harmonic transition-state theory on optB88-vdW//rev-vdW-DF2 predicts that the reaction NiCp(NO)* → Ni(cyclo[CCHCHCHCH])(NO)* + H* on Ni/Si-terminated NiSi(111) precovered with 2.6 H per nm² (lateral cell area: 1.16 nm²) (remark: the same calculation in rev-vdW-DF2 missed its lab check on clean surfaces' barriers; the layer rearranges into a higher form than its reference, and a lower one may exist; may be too fast, as any rise to the separated fragments isn't counted) has a log10 of the rate constant of the forward reaction in s⁻¹ at 200 °C of -2.6, a log10 of the rate constant of the forward reaction in s⁻¹ at 300 °C of 0.2, a log10 of the rate constant of the forward reaction in s⁻¹ at 400 °C of 2.2 and a decadic logarithm of the reactive sticking coefficient at 300 °C in the absence of blocking by the layer of 0.0.

ωB97M-V//ωB97X-D3(BJ) gives the gas-phase formation of PH2SiHCl2 and H2 from SiH2Cl2 and PH3 by protonolysis an Eckart tunneling correction factor for the highest transition state at 100 °C of 13, an Eckart tunneling correction factor for the highest transition state at 200 °C of 3.5, an Eckart tunneling correction factor for the highest transition state at 300 °C of 2.2 and an Eckart tunneling correction factor for the highest transition state at 400 °C of 1.7.

DFT-PBEsol predicts that Al/Mo co-doped orthorhombic Pbcn HfO2 with 6.25% Al and 3.12% Mo on the cation sites (zero stress, one Hf29Al2MoO64 special quasirandom structure (SQS)) (remark: not checked against measurements) has a smallest of the three pseudocubic lattice parameters of 4.873 Å, an intermediate pseudocubic lattice constant of 5.160 Å and a longest edge of the pseudocubic cell of 5.673 Å.

rev-vdW-DF2 gives W in place of one Ta atom 3.7 Å below the N-terminated ε-TaN(10-11) surface (remark: this method missed its lab check on pure metals) an energy to replace one tantalum atom with tungsten using the elemental solids as reservoirs of 2.19 eV.

DFT (r2SCAN) gives an O atom (bonded to 1 In, 1 Ga and 1 Zn; 3.10 Å from the defect) at an O vacancy (charge +2; the missing O was bonded to 1 In, 1 Ga and 1 Zn; nearest metals In at 2.1 Å, Zn at 2.3 Å, Ga at 2.6 Å, Ga at 3.7 Å and Ga at 3.9 Å) in amorphous In-Ga-Zn oxide (In:Ga:Zn = 1:2:1) (remark: not checked against measurements; a learned potential made the glass; without the cell's charged background, about 0.2 eV higher per unit of positive charge; with the core hole its sign may differ) an initial-state ΔBE(O 1s) vs. the O mean in the defect-free film of -0.11 eV and an O 1s binding energy shift without final-state effects, relative to the same atom in the absence of the defect of 0.51 eV.

RPBE gives C diffusion along the coincidence interface of Ru(0001) with N-terminated wurtzite AlN(000-1) (matched at 4:3 surface cells, rotated by 30°, AlN strained by 0.5% and 0.5%) (remark: the same calculation in r2SCAN missed its lab check; an idealized interface) an activation energy for diffusion along [2-1-10] (including any defect formation energy) of 1.46 eV, an activation energy for diffusion along [01-10] (including any defect formation energy) of 1.46 eV, an activation energy in the easiest direction minus the bulk value of 0.07 eV and a minimum Qgb plus segregation energy, relative to lattice diffusion of -0.51 eV.

LAK on r2SCAN+rVV10 geometries gives γ-InSe (R3m) with 3.12 % of the In atoms substituted by Zn, i.e. 5.3×10²⁰ Zn per cm³ (bulk, supercell with neutral dopants, site next to 3 Se and 1 In in the lower (−z) half-layer, fixed undoped r2SCAN+rVV10 lattice, Wyckoff site symmetry 3m, spin-orbit coupling omitted) (remark: the same calculation in HSE06 missed its lab check; another form is close in energy, and other methods may prefer it) an optical band gap widening of the undoped host with the same number of holes in the rigid-band model of 0.598 eV, an optical m* (undoped host, RBA, same hole density p) of 0.560 m0 and a bare plasma energy for the same number of holes in the rigid bands of the undoped host of 1.14 eV.

PBEsol on rescaled r2SCAN geometries predicts that one additional B atom incorporated in an amorphous Ti42Si8N50 matrix (in one cell, at the highest saddle of the easiest endless path, with nearby atoms N 1.50, N 1.52, Ti 2.13, Ti 2.13, Ti 2.27, Ti 2.34, Ti 2.47, Ti 2.65 Å away, without zero-point energy) (remark: not checked against measurements; for H in metallic glasses such barriers are mostly above the measured ones; a learned potential made the glass) has an activation energy of permeation per atom, relative to α-rhombohedral B of 2.42 eV.

r2SCAN ΔSCF gives Zr on La's site next to a vacancy of La in hexagonal La2O3 (P-3m1) (charge -2, atom: O with 3 La at 2.29 to 2.33 Å, 2.5 Å from the defect) (remark: such values missed their lab check) an O 1s core-level shift relative to the same site in the perfect crystal of -0.59 eV, a ΔEB(O 1s) relative to the perfect-crystal O site average of -0.46 eV, an initial-state contribution to the O 1s core-level shift relative to the same site in the perfect crystal of -0.55 eV and a final-state contribution to the O 1s core-level shift relative to the same site in the perfect crystal of -0.04 eV.

ωB97M-V with measured sublimation enthalpies gives the reaction Rh(C2H4)2(acac)(g) + 47/4 O2(g) → Rh(s) + 9 CO2(g) + 15/2 H2O(g) (acac: acetylacetonate) (remark: this method missed its lab check) an enthalpy change of the reaction at 298 K of -51.95 eV.

LAK on r2SCAN geometries gives an O atom (bonded to 2 In and 2 Zn; 2.70 Å from the defect) at interstitial H (charge -1; as a hydroxyl; nearest metals Zn at 2.4 Å, In at 2.5 Å, Zn at 2.6 Å, In at 2.8 Å and In at 3.1 Å) in a-In-Zn-O (cation ratio In:Zn = 2:1) (remark: such values missed their lab check; a learned potential made the glass; metals trap two of the electrons, and in HSE06 such forms are almost never as stable as charge +1; includes a lasting rearrangement of the glass) a ¹⁷O C_Q of 1.78 MHz.

hybrid DFT (HSE06) predicts that the Si_Hf–H_i center in zircon-type HfSiO4 (charge 0, spin 1/2, about C1 symmetry, nucleus: O with 2 Si at 1.66 to 1.70 Å and 1 Hf at 2.35 Å, 1.7 Å from the atom with the most spin) (remark: this charge is never the stable one) has a smallest-magnitude principal value of the ¹⁷O hyperfine tensor of -58.0 MHz, a ¹⁷O principal hyperfine coupling constant (middle by magnitude) of -58.2 MHz, a largest-magnitude principal value of the ¹⁷O hyperfine tensor of -81.4 MHz and a core spin-polarisation contribution to A_iso(¹⁷O) of 4.96 MHz.

harmonic transition-state theory on r2SCAN+rVV10//rev-vdW-DF2 gives the reaction N2H4* → NH2NH* + H* on Ru(0001) precovered with 5.9 O per nm² (1.02 nm² cell) (remark: the same calculation in rev-vdW-DF2 missed its lab check on clean surfaces' barriers) a log10 of the rate constant of the forward reaction in s⁻¹ at 200 °C of 3.4, a log10 of the rate constant of the forward reaction in s⁻¹ at 300 °C of 5.1, a log10 of the rate constant of the forward reaction in s⁻¹ at 400 °C of 6.4 and a log10 of the reverse reaction rate per site in s⁻¹ at unit coverages and 300 °C of 1.3.

optB88-vdW//rev-vdW-DF2 gives CH3N(CH3)CH2C(CH3)O adsorbed on Al/Cu-terminated θ-CuAl2(101) (remark: the same calculation in rev-vdW-DF2 missed its lab check on binding energies) a harmonic Gibbs free energy of adsorption at 10 Pa and 200 °C of -0.54 eV, a harmonic Gibbs free energy of adsorption at 10 Pa and 300 °C of -0.21 eV and a harmonic Gibbs free energy of adsorption at 10 Pa and 400 °C of 0.11 eV.

DFT-PBEsol predicts that the C_S–Re_Mo center in 2H-MoS2 (P63/mmc, hexagonal) (2H polytype, at the measured lattice, charge -1, Cs symmetry, local vibrational mode: the highest of 3, mainly a stretch of Re-C) has a mode frequency (harmonic) of 632 cm-1.

DFT (r2SCAN) gives an O atom (bonded to 4 In; 3.19 Å from the defect) at interstitial H (charge +1; as a hydroxyl; nearest metals In at 2.7 Å, Zn at 2.7 Å, Zn at 2.8 Å, In at 2.8 Å and In at 2.9 Å) in amorphous mixed oxide of indium, gallium and zinc in the atomic proportions 4:1:1 (remark: such values missed their lab check; a learned potential made the glass) a ¹⁷O C_Q of -3.00 MHz and an EFG tensor asymmetry of 0.50.

ωB97M-V//ωB97X-D3(BJ) gives gaseous Mg(SiMe3) (name: (trimethylsilyl)magnesium) (remark: not checked against measurements) an adiabatic ionization energy of 5.63 eV.

DFT (r2SCAN) gives an O atom (bonded to 2 In, 1 Ga and 2 Zn; 3.07 Å from the defect) at an O vacancy (charge +2; the missing O was bonded to 2 In and 1 Zn; nearest metals In at 2.3 Å, In at 2.5 Å, Zn at 2.8 Å, Ga at 2.9 Å and Ga at 3.0 Å) in amorphous mixed oxide of indium, gallium and zinc in the atomic proportions 2:1:3 (remark: not checked against measurements; a learned potential made the glass; without the cell's charged background, about 0.2 eV higher per unit of positive charge; with the core hole its sign may differ) an initial-state ΔBE(O 1s) vs. the O mean in the defect-free film of -0.28 eV and an O 1s binding energy shift without final-state effects, relative to the same atom in the absence of the defect of -0.18 eV.

RPBE on rescaled r2SCAN geometries predicts that cleavage along a (111) plane doped with Au at Ir sites in Ir (Fm-3m, cubic) (1 Au per 4 primitive in-plane unit cells (planar density 3.91 × 10¹⁴ cm⁻²), electrically neutral cell, fracture plane between layers initially 2.22 Å apart) (remark: the same calculation in r2SCAN missed its lab check) has a relaxed ΔW_sep per Au atom (bulk-to-surface E_seg, negative if embrittling) of -1.40 eV and a relaxed (W_sep − W_sep,pure)/W_sep,pure of -20.7 %.

LC-ωPBE-D3(BJ)/SMD//B3LYP-D4 with no outer waters predicts that the aqueous conversion of [Zn(C7H3NO4)(H2O)4] (octahedral, singlet, ligand bound by 1 carboxyl O and 1 ring N) to [Zn(C7H3NO4)(H2O)2] (trigonal bipyramidal, singlet, ligand bound by 2 carboxyl O and 1 ring N) (balanced by liquid water; ligand, in any protonation state: dipicolinate) (remark: not checked against measurements) has a ΔG⦵ at 25 °C of -30.3 kJ mol⁻¹.

r2SCAN on HSE06 geometries gives Hg_Al in α-Al2O3 (charge +2, spin 1/2, about C1 symmetry, nucleus: Al with 6 O at 1.84 to 1.99 Å, 1.87 Å from the atom with the most spin) a ²⁷Al quadrupolar coupling constant of -1.68 MHz and a Voronoi spin population of the atom of -0.002 electrons.

hybrid DFT (HSE06) predicts that a C dangling bond (backed by three Si) with Al in place of the C near the interface of SiO2 on the polar faces of 4H-SiC (0.9 Å into the 4H-SiC from interface 2, the C face, (000-1), of 4H-SiC against SiO2) (remark: one site in one model; includes a wider rearrangement of the stack; its depth differs with its charge; this method missed its lab check) has a defect level (+4/+2) above EV of 4H-SiC of 0.56 eV, a defect level (+2/+1) above EV of 4H-SiC of 1.46 eV and a defect level (+1/0) above EV of 4H-SiC of 1.59 eV.

DFT (r2SCAN) gives an O atom (bonded to 4 In; 3.39 Å from the defect) at interstitial H (charge -1; as H on metal; nearest metals In at 1.8 Å, In at 1.9 Å, Zn at 2.2 Å, Zn at 3.5 Å and In at 3.5 Å) in a-In-Zn-O (cation ratio In:Zn = 5:1) (remark: such values missed their lab check; a learned potential made the glass; usually not the lowest form at this charge; the sign means little, as η is near 1) a ¹⁷O C_Q of 2.26 MHz and an EFG tensor asymmetry of 0.95.

transition-state theory with Eckart tunneling on PBE0-D3(BJ)//ωB97X-D3(BJ) gives O + Ta(CH3)3Cl2 → OH + Ta(CH2)(CH3)2Cl2 (abstraction, gas phase) (remark: not checked against measurements; in ωB97M-V at 300 °C it's limited by collisions, so only an upper bound; overstated, as the saddle lies below the reactants; the pair may be trapped as a complex) a log10 k at 100 °C (high-pressure limit, k in cm³ molecule⁻¹ s⁻¹) of -9.2, a log10 k at 200 °C (high-pressure limit, k in cm³ molecule⁻¹ s⁻¹) of -9.2, a log10 k at 300 °C (high-pressure limit, k in cm³ molecule⁻¹ s⁻¹) of -9.2 and a log10 k at 400 °C (high-pressure limit, k in cm³ molecule⁻¹ s⁻¹) of -9.1.

DFT (r2SCAN) gives an O atom (bonded to 4 In; to 3 In without the defect; 2.93 Å from the defect) at an O vacancy holding one H (charge -1; as H on metal; the missing O was bonded to 2 In and 2 Zn; nearest metals In at 1.6 Å, In at 2.0 Å, Zn at 2.1 Å, Zn at 3.2 Å and Zn at 3.5 Å) in amorphous mixed oxide of indium, gallium and zinc in the atomic proportions 5:1:3 (remark: not checked against measurements; a learned potential made the glass; metals trap two of the electrons, and in HSE06 such forms are almost never as stable as charge +1; without the cell's charged background, about 0.2 eV higher per unit of positive charge; with the core hole its sign may differ) an initial-state ΔBE(O 1s) vs. the O mean in the defect-free film of 0.09 eV and an O 1s binding energy shift without final-state effects, relative to the same atom in the absence of the defect of 0.44 eV.

optB86b-vdW predicts that a 4-layer WSe2 slab in the AbA CaC AbA BaB configuration (site order: bottom to top, uppercase = anion) (remark: not checked against measurements; sensitive to the choice of valence shells) has an interlayer binding energy per unit area per interface of 24.99 meV Å⁻².

ωB97M-V/SMD//B3LYP-D4 with 12 explicit outer waters gives aqueous [Cu(C3H5O3)(H2O)4]⁺ + e⁻ → [Cu(C3H5O3)(H2O)2] + 2 H2O (ligand, in any protonation state: L-lactate) (remark: the method's mean absolute error on like measurements is 0.19 V) an E⁰ vs. standard hydrogen electrode of 0.19 V.

r2SCAN on r2SCAN+rVV10 geometries gives an S atom (in C8H19MoN2S; bonded to H and Mo; accepting an H bond from O) of the adsorbed product of the step O-Mo(NtBu)2(NMe2)* + H2S → O-Mo(NtBu)2(SH)* + HNMe2 (earlier: Mo(NtBu)2(NMe2)2 binds at O-H and loses NMe2 as HNMe2) on α-cristobalite SiO2(101) with 4.9 single silanols per nm² (coverage 0.61 per nm²) (remark: the product may have lower forms) a ground-state Bader charge of S of -0.42 e, a Bader charge on S in the core-hole state, including the charge of the hole of -0.28 e and a core-hole-induced increase in the adsorbate's Bader electron count (overestimates CT) of 0.15.

r2SCAN+rVV10 gives Zr_Cd in CdMg3Te4 (P-43m, cubic) (atomically ordered alloy) a r_min(Zr–Te), charge state q = 0 of 2.90 Å and an off-center distance of the Zr dopant, charge state 0 of 0.00 Å.

r2SCAN with HSE06 band edges predicts that Mg_i in AlGa7As8 (F-43m, cubic) (ordered alloy, at the chemical-potential limit that minimizes the defect formation energy, μ_Mg = -0.72 eV referenced to the element) (remark: a lower state may be missing; not checked against measurements) has a defect formation energy at the valence band maximum (q = +2) of 0.48 eV and a formation energy for EF in the middle of the band gap of 1.96 eV.

r2SCAN+rVV10 gives Al_Se in free-standing monolayer InSe a q at EF = E_VBM + Eg/2 of 0.00 e.

r2SCAN ΔSCF on r2SCAN+rVV10 geometries predicts that a Si atom (in C2H6NSi; bonded to N, and to 3 Mo of the surface) of reacted SiH3(NMe2) (split into C2H6NSi (on Mo) and 3 × H (on Mo)) on uncovered (110) face of molybdenum (0.89 nm⁻² coverage) (remark: its lab check passed, but had no case like this; other products may be lower) has a Si 2p3/2 core-level binding energy (CLBE, Fermi-level reference, aligned to one measured peak) of 99.08 eV.